tetragonal SrYZn2 (space group P4/mmm, tetragonal) by r²SCAN → states at the Fermi level per eV per atom of its element (Sr 4d) 0.54, states at the Fermi level per eV per atom of its element (Y 4d) 0.83, states at the Fermi level per eV per atom of its element (Zn 3d) 0.007
YPt (space group Cmcm) by r²SCAN → states at the Fermi level per eV per atom of its element (Y 4d) 0.84, states at the Fermi level per eV per atom of its element (Pt 5d) 0.14
Ca2Pd5Au5 (space group Pmmm) by r²SCAN → states at the Fermi level per eV per atom of its element (Ca 3d) 0.087, states at the Fermi level per eV per atom of its element (Pd 4d) 0.45, states at the Fermi level per eV per atom of its element (Au 5d) 0.080
rhombohedral Ir3MnZr2 (space group R-3m, rhombohedral) by r²SCAN → states at the Fermi level per eV per atom of its element (Zr 4d) 0.88, states at the Fermi level per eV per atom of its element (Mn 3d) 0.61, states at the Fermi level per eV per atom of its element (Ir 5d) 0.55
hexagonal CuIrMg3PtY3 (space group P-6, hexagonal) by r²SCAN → states at the Fermi level per eV per atom of its element (Y 4d) 1.27, states at the Fermi level per eV per atom of its element (Ir 5d) 0.36, states at the Fermi level per eV per atom of its element (Pt 5d) 0.17, states at the Fermi level per eV per atom of its element (Cu 3d) 0.092
monoclinic C2CaCsO6 (space group C2/c, monoclinic) by r²SCAN → states at the Fermi level per eV per atom of its element (Ca 3d) 0.064, states at the Fermi level per eV per atom of its element (C 2p) 0.001, states at the Fermi level per eV per atom of its element (O 2p) 0.85
Ti6GeN (space group R-3m) by r²SCAN → states at the Fermi level per eV per atom of its element (Ti 3d) 0.55, states at the Fermi level per eV per atom of its element (Ge 4s) 0.004, states at the Fermi level per eV per atom of its element (Ge 4p) 0.049, states at the Fermi level per eV per atom of its element (N 2p) 0.030
orthorhombic Mo3TaTi2 (space group Cmmm, orthorhombic) by r²SCAN → states at the Fermi level per eV per atom of its element (Ti 3d) 1.45, states at the Fermi level per eV per atom of its element (Ta 5d) 0.70, states at the Fermi level per eV per atom of its element (Mo 4d) 1.42
tetragonal Ce2Fe2O3S2 (space group I4/mmm, tetragonal) by r²SCAN → states at the Fermi level per eV per atom of its element (Ce 5d) 0.039, states at the Fermi level per eV per atom of its element (Ce 4f) 2.59, states at the Fermi level per eV per atom of its element (Fe 3d) 0.29, states at the Fermi level per eV per atom of its element (O 2p) 0.025, states at the Fermi level per eV per atom of its element (S 3p) 0.032
orthorhombic Bi4La5S (space group Immm, orthorhombic) by r²SCAN+rVV10 → states at the Fermi level per eV per atom of its element (La 5d) 0.45, states at the Fermi level per eV per atom of its element (La 4f) 0.068, states at the Fermi level per eV per atom of its element (Bi 6s) 0.002, states at the Fermi level per eV per atom of its element (Bi 6p) 0.093, states at the Fermi level per eV per atom of its element (S 3p) 0.027
monoclinic As2Au (space group C2/c, monoclinic) by r²SCAN → states at the Fermi level per eV per atom of its element (Au 5d) 0.20, states at the Fermi level per eV per atom of its element (As 4s) 0.074, states at the Fermi level per eV per atom of its element (As 4p) 0.35
tetragonal AsPd6 (space group P4/mmm, tetragonal) by r²SCAN → states at the Fermi level per eV per atom of its element (Pd 4d) 0.49, states at the Fermi level per eV per atom of its element (As 4s) 0.10, states at the Fermi level per eV per atom of its element (As 4p) 0.39
FePt12Zn3 (space group P4/mmm) by r²SCAN → states at the Fermi level per eV per atom of its element (Fe 3d) 0.41, states at the Fermi level per eV per atom of its element (Pt 5d) 0.81, states at the Fermi level per eV per atom of its element (Zn 3d) 0.016
monoclinic SSe2SiY4 (space group P2/m, monoclinic) by r²SCAN → states at the Fermi level per eV per atom of its element (Y 4d) 0.54, states at the Fermi level per eV per atom of its element (Si 3p) 0.11, states at the Fermi level per eV per atom of its element (Se 4p) 0.074, states at the Fermi level per eV per atom of its element (S 3p) 0.050
monoclinic Au8Bi3Ge3 (space group C2/m, monoclinic) by r²SCAN → states at the Fermi level per eV per atom of its element (Au 5d) 0.11, states at the Fermi level per eV per atom of its element (Ge 4s) 0.086, states at the Fermi level per eV per atom of its element (Ge 4p) 0.48, states at the Fermi level per eV per atom of its element (Bi 6s) 0.023, states at the Fermi level per eV per atom of its element (Bi 6p) 0.67
tetragonal CdPd2Yb2 (space group P4/mbm, tetragonal) by r²SCAN → states at the Fermi level per eV per atom of its element (Yb 5d) 0.42, states at the Fermi level per eV per atom of its element (Yb 4f) 1.60, states at the Fermi level per eV per atom of its element (Pd 4d) 0.16, states at the Fermi level per eV per atom of its element (Cd 4d) 0.011
tetragonal GaGe2PtSr (space group I-4m2, tetragonal) by r²SCAN → states at the Fermi level per eV per atom of its element (Sr 4d) 0.22, states at the Fermi level per eV per atom of its element (Pt 5d) 0.23, states at the Fermi level per eV per atom of its element (Ga 4s) 0.065, states at the Fermi level per eV per atom of its element (Ga 4p) 0.093, states at the Fermi level per eV per atom of its element (Ge 4s) 0.037, states at the Fermi level per eV per atom of its element (Ge 4p) 0.22
orthorhombic Ca2Cu5Zn5 (space group Pmmm, orthorhombic) by r²SCAN → states at the Fermi level per eV per atom of its element (Ca 3d) 0.50, states at the Fermi level per eV per atom of its element (Cu 3d) 0.083, states at the Fermi level per eV per atom of its element (Zn 3d) 0.008
TaPd2Ag (space group P4/mmm) by r²SCAN → states at the Fermi level per eV per atom of its element (Ta 5d) 1.04, states at the Fermi level per eV per atom of its element (Pd 4d) 0.24, states at the Fermi level per eV per atom of its element (Ag 4d) 0.064
Nb2TeSe8 (space group I422) by r²SCAN+rVV10 → states at the Fermi level per eV per atom of its element (Nb 4d) 0.24, states at the Fermi level per eV per atom of its element (Te 5s) 0.001, states at the Fermi level per eV per atom of its element (Te 5p) 0.14, states at the Fermi level per eV per atom of its element (Se 4p) 0.065
tetragonal AlPd2Sc (space group P4/mmm, tetragonal) by r²SCAN → states at the Fermi level per eV per atom of its element (Sc 3d) 0.66, states at the Fermi level per eV per atom of its element (Pd 4d) 0.21, states at the Fermi level per eV per atom of its element (Al 3p) 0.31
orthorhombic Mn4Ni5Si3 (space group Amm2, orthorhombic) by r²SCAN → states at the Fermi level per eV per atom of its element (Mn 3d) 0.40, states at the Fermi level per eV per atom of its element (Ni 3d) 0.50, states at the Fermi level per eV per atom of its element (Si 3p) 0.27
monoclinic Al7Mn5Y (space group Cm, monoclinic) by r²SCAN → states at the Fermi level per eV per atom of its element (Y 4d) 0.56, states at the Fermi level per eV per atom of its element (Mn 3d) 0.82, states at the Fermi level per eV per atom of its element (Al 3p) 0.24
tetragonal F2OSb2Sr2Zr2 (space group I4/mmm, tetragonal) by r²SCAN → states at the Fermi level per eV per atom of its element (Sr 4d) 0.023, states at the Fermi level per eV per atom of its element (Zr 4d) 0.39, states at the Fermi level per eV per atom of its element (Sb 5s) 0.001, states at the Fermi level per eV per atom of its element (Sb 5p) 0.065, states at the Fermi level per eV per atom of its element (O 2p) 0.028, states at the Fermi level per eV per atom of its element (F 2p) 0.003